First-principles data

Q: What does DD-r2SCANH give for ordered K0.5Li0.5InSe2 (space group I-4)?
A: The calculated direct band gap is 2.955 eV.

Q: What does GGA-PBEsol give for CoTe5 (space group P2/m) (at 1 GPa)?
A: The volume per atom is 26.8 Å³/atom.

Task: estimate the rev-vdW-DF2 result for Sc6TeS12 (space group R-3).
Answer: density of states within about 0.4 eV of the Fermi energy 0.357 states/eV per atom

Task: estimate the GGA-PBEsol result for ordered GaP0.6As0.4 (space group C2) (remark: without LO-TO splitting).
Answer: highest Γ-point phonon frequency 373 cm^-1

Task: estimate the GGA-PBEsol result for CaLaIr (space group I4mm).
Answer: volume per atom 27.6 Å³/atom

Q: What does MACE-MPA-0+D3(BJ) (machine-learned potential) give for TiSn3O8 (space group Immm)?
A: The volume per atom is 11.9 Å³/atom.

Task: estimate the HSE result for TlIn4IBr4 (space group Imm2).
Answer: enthalpy of formation -0.75 eV per atom

Task: estimate the rMS-RPBEl result for VS2 (space group R-3m) (on the lattice of NbS2).
Answer: net magnetic moment μ 0.33 μ_B/atom

Task: estimate the r2SCAN+D3(BJ) result for Li2AgBiBr6 (space group R3) (remark: without LO-TO splitting).
Answer: highest Γ-point phonon frequency 239 cm^-1

Task: estimate the GGA-PBEsol result for PBiO5 (space group C2/c).
Answer: volume per atom 13.9 Å³/atom

Q: What does LDA give for In4NSbAs2 (space group Pm)?
A: The calculated energy band gap is 0.00 eV.

Q: What does GGA-PBEsol give for MgB2C2 (space group Pnnm) (remark: without LO-TO splitting)?
A: The highest Γ-point phonon frequency is 1155 cm^-1.

Task: estimate the r²SCAN result for LaYGaSn (space group Amm2) (on the lattice of LaYGaAl).
Answer: resistivity ρ at 300 K 66.8 micro-ohm cm

Task: estimate the GGA-PBEsol result for BaP3 (space group C2/m) (+3% biaxial strain in the (100) plane, other dimensions held).
Answer: calculated direct band gap 0.659 eV

Q: What does r²SCAN give for ordered Y3GeTe1.5Se0.5 (space group C2)?
A: The mean Te–neighbor distance (6 nearest neighbors) is 3.098 Å and the mean Se–neighbor distance (6 nearest neighbors) is 3.002 Å.

Task: estimate the GGA-PBEsol result for MoPd5 (space group Cmmm) (remark: without LO-TO splitting).
Answer: highest Γ-point phonon frequency 225 cm^-1

Task: estimate the SCAN result for LaAg5 (space group F-43m) (remark: doubtful: it includes the strain energy of another functional's geometry).
Answer: enthalpy of formation -0.21 eV per atom

Task: estimate the GGA-PBEsol result for B3GaP4 (space group P3m1) (remark: without LO-TO splitting).
Answer: highest Γ-point phonon frequency 750 cm^-1

Task: estimate the HISS result for LiGaSSe (space group I212121).
Answer: calculated direct band gap 4.269 eV and harmonic mean of the directional hole effective masses 0.562 mₑ

Task: estimate the r²SCAN result for GaBAl4N6 (space group Cm).
Answer: harmonic mean of the directional hole effective masses 0.653 mₑ, maximum phonon frequency at Γ (simulation cell) 814.4 cm^-1 and GaAl2N3–BAl2N3 mixing energy (Imm2 endmembers as reference) 26.38 meV/atom

Q: What does r²SCAN give for rock-salt AgCl (space group Fm-3m) (+1.6% uniaxial strain along [111])?
A: The min. optical phonon freq. at Γ (imag. as negative) is 112.5 cm^-1, the mean electronic dielectric constant ε_∞ is 4.521, the directionally averaged long-wavelength refractive index is 2.126 and the refractive index difference n_e − n_o is 0.015.
When unstrained AgCl (Fm-3m) is measured, the refractive index is 2. When unstrained AgCl (NaCl type, Fm-3m) is measured, the electronic permittivity is 4 (infrared reflectivity oscillator fit).

Q: What does LDA give for CsKLi2ZrSe4 (space group P2) (-3% uniaxial strain along [100])?
A: The calculated energy band gap is 2.32 eV.

Q: What does r²SCAN give for rhombohedral Ca3SiO5 (space group R3m) (+1% uniaxial strain along [0001])?
A: The calculated direct band gap is 3.855 eV.

Task: estimate the r²SCAN result for YZrNb2Ge2 (space group P4mm).
Answer: e-ph resistivity at room temperature (I ∥ ab) 36.14 micro-ohm cm, c-axis electron-phonon resistivity at room temperature 50.73 micro-ohm cm, electron-phonon coupling strength λ 0.397 and conduction-electron mean free path at room temperature 4.278 nm